Q: What does DFT-r2SCAN give for La3CuN3(110) surface [P4/mmm]?
A: The E_surf is 0.79 J/m².